{"formula": "La6Mg2N", "sg": "Fm-3m", "xc": "DFT (r2SCAN)", "real part of the dielectric constant at a wavelength of 633 nm": -9.5, "imaginary part of the dielectric constant at a wavelength of 633 nm": 15}
{"formula": "FeCoPdPt", "sg": "I4̄m2, no. 119", "xc": "DFT (r2SCAN)", "real part of the dielectric constant at a wavelength of 633 nm": -6.6, "imaginary part of the dielectric constant at a wavelength of 633 nm": 33}
{"formula": "Sc₄Pt₂Ag", "sg": "R3̄m, no. 166", "xc": "DFT (r2SCAN)", "real part of the dielectric constant at a wavelength of 633 nm": -3.3, "imaginary part of the dielectric constant at a wavelength of 633 nm": 9.1}
{"formula": "Ba₃Zn₉Al₂", "sg": "Immm, no. 71", "xc": "DFT (r2SCAN)", "real part of the dielectric constant at a wavelength of 633 nm": -6.7, "imaginary part of the dielectric constant at a wavelength of 633 nm": 21}
{"formula": "Ca₃Mg₉Rh₂", "sg": "Immm, no. 71", "xc": "DFT (r2SCAN)", "real part of the dielectric constant at a wavelength of 633 nm": -11, "imaginary part of the dielectric constant at a wavelength of 633 nm": 9.8}
{"formula": "Y₆BiSe₅", "sg": "C2/m, no. 12", "xc": "r²SCAN+rVV10", "real part of the dielectric constant at a wavelength of 633 nm": -1.7, "imaginary part of the dielectric constant at a wavelength of 633 nm": 3.1}
{"formula": "HfAu₄Zn₅", "sg": "P4/mmm, no. 123", "xc": "DFT (r2SCAN)", "real part of the dielectric constant at a wavelength of 633 nm": -12, "imaginary part of the dielectric constant at a wavelength of 633 nm": 14}
{"formula": "Hf₂RuIr", "sg": "P4/mmm, no. 123", "xc": "DFT (r2SCAN)", "real part of the dielectric constant at a wavelength of 633 nm": 1.3, "imaginary part of the dielectric constant at a wavelength of 633 nm": 17}
{"formula": "LaNi₂Cu", "sg": "R3̄m, no. 166", "xc": "DFT (r2SCAN)", "real part of the dielectric constant at a wavelength of 633 nm": -3.1, "imaginary part of the dielectric constant at a wavelength of 633 nm": 22}
{"formula": "B20 RhSn", "xc": "DFT (r2SCAN)", "real part of the dielectric constant at a wavelength of 633 nm": 11, "imaginary part of the dielectric constant at a wavelength of 633 nm": 22}
{"formula": "Ba₂Ca₃InAl₅", "sg": "P6̄m2, no. 187", "xc": "DFT (r2SCAN)", "real part of the dielectric constant at a wavelength of 633 nm": 0.55, "imaginary part of the dielectric constant at a wavelength of 633 nm": 16}
{"formula": "Zr₆CuSe₂", "sg": "P6̄2m, no. 189", "xc": "DFT (r2SCAN)", "real part of the dielectric constant at a wavelength of 633 nm": 1.1, "imaginary part of the dielectric constant at a wavelength of 633 nm": 23}
{"formula": "Sc₂RhZn₃", "sg": "R3̄m, no. 166", "xc": "DFT (r2SCAN)", "real part of the dielectric constant at a wavelength of 633 nm": -4.1, "imaginary part of the dielectric constant at a wavelength of 633 nm": 18}
{"formula": "BaZn₄Sn₁₂", "sg": "Im3̄, no. 204", "xc": "DFT (r2SCAN)", "real part of the dielectric constant at a wavelength of 633 nm": -13, "imaginary part of the dielectric constant at a wavelength of 633 nm": 26}
{"formula": "Y₂NiCu₃Ge₄", "sg": "P4̄m2, no. 115", "xc": "DFT (r2SCAN)", "real part of the dielectric constant at a wavelength of 633 nm": -2.4, "imaginary part of the dielectric constant at a wavelength of 633 nm": 17}
{"formula": "Sr₄CuAg₃", "sg": "Pmm2, no. 25", "xc": "DFT (r2SCAN)", "real part of the dielectric constant at a wavelength of 633 nm": -9.2, "imaginary part of the dielectric constant at a wavelength of 633 nm": 11}
{"formula": "Y₃Mg₃CuZnAl", "sg": "P6̄, no. 174", "xc": "DFT (r2SCAN)", "real part of the dielectric constant at a wavelength of 633 nm": -12, "imaginary part of the dielectric constant at a wavelength of 633 nm": 21}
{"formula": "CaPtGa", "sg": "Pnma, no. 62", "xc": "DFT (r2SCAN)", "real part of the dielectric constant at a wavelength of 633 nm": -2.4, "imaginary part of the dielectric constant at a wavelength of 633 nm": 14}
{"formula": "Sc5Co4Ru", "sg": "P4/mmm", "xc": "DFT (r2SCAN)", "real part of the dielectric constant at a wavelength of 633 nm": 5.1, "imaginary part of the dielectric constant at a wavelength of 633 nm": 17}
{"formula": "ScPt₂", "sg": "I4₁/amd, no. 141", "xc": "DFT (r2SCAN)", "real part of the dielectric constant at a wavelength of 633 nm": 9.4, "imaginary part of the dielectric constant at a wavelength of 633 nm": 24}
{"formula": "HfTiZnIn", "sg": "P4mm, no. 99", "xc": "DFT (r2SCAN)", "real part of the dielectric constant at a wavelength of 633 nm": 0.15, "imaginary part of the dielectric constant at a wavelength of 633 nm": 18}
{"formula": "YMg₂Zn", "sg": "Cmcm, no. 63", "xc": "DFT (r2SCAN)", "real part of the dielectric constant at a wavelength of 633 nm": -16, "imaginary part of the dielectric constant at a wavelength of 633 nm": 20}
{"formula": "La₃Pd₃Cu₂", "sg": "Cmcm, no. 63", "xc": "DFT (r2SCAN)", "real part of the dielectric constant at a wavelength of 633 nm": -3.1, "imaginary part of the dielectric constant at a wavelength of 633 nm": 14}
{"formula": "SrAgAuZn₂", "sg": "Imm2, no. 44", "xc": "DFT (r2SCAN)", "real part of the dielectric constant at a wavelength of 633 nm": -17, "imaginary part of the dielectric constant at a wavelength of 633 nm": 11}
{"formula": "RuAuZn", "sg": "P4/nmm, no. 129", "xc": "DFT (r2SCAN)", "real part of the dielectric constant at a wavelength of 633 nm": -11, "imaginary part of the dielectric constant at a wavelength of 633 nm": 29}
{"formula": "LaNiPO", "sg": "P4/nmm, no. 129", "xc": "DFT (r2SCAN)", "real part of the dielectric constant at a wavelength of 633 nm": 3.7, "imaginary part of the dielectric constant at a wavelength of 633 nm": 4.7}
{"formula": "cubic Laves phase ZrZn₂", "xc": "DFT (r2SCAN)", "real part of the dielectric constant at a wavelength of 633 nm": -5.6, "imaginary part of the dielectric constant at a wavelength of 633 nm": 18}
{"formula": "La₆Ge₂PS₃", "sg": "C2/m, no. 12", "xc": "r²SCAN+rVV10", "real part of the dielectric constant at a wavelength of 633 nm": 4.5, "imaginary part of the dielectric constant at a wavelength of 633 nm": 6.6}
{"formula": "AuSn₂Te", "sg": "R3m, no. 160", "xc": "r²SCAN+rVV10", "real part of the dielectric constant at a wavelength of 633 nm": -20, "imaginary part of the dielectric constant at a wavelength of 633 nm": 27}
{"formula": "SrZnAs₂", "sg": "Pnma, no. 62", "xc": "DFT (r2SCAN)", "real part of the dielectric constant at a wavelength of 633 nm": 12, "imaginary part of the dielectric constant at a wavelength of 633 nm": 5.0}
{"formula": "Mn₂WSi", "sg": "Fm3̄m, no. 225", "xc": "DFT (r2SCAN)", "real part of the dielectric constant at a wavelength of 633 nm": 44, "imaginary part of the dielectric constant at a wavelength of 633 nm": 37}
{"formula": "VFeRhIr", "sg": "I-4m2", "xc": "DFT (r2SCAN)", "real part of the dielectric constant at a wavelength of 633 nm": 3.3, "imaginary part of the dielectric constant at a wavelength of 633 nm": 40}